1. MgFe3Se4 [P-4m2, no. 115], AFM stacking of FM (110) layers: PW91 computed band-gap energy 0.00 eV